Computed values

ordered Al₀.₅Ga₀.₅BP₂ (P4̄2m) | GGA-PBE (remark: doubtful: the cell and its end members may not have kept one structure) | formation energy referenced to the P4̄3m phases of AlGa₃P₄ and AlB₃P₄: 76.88 meV per atom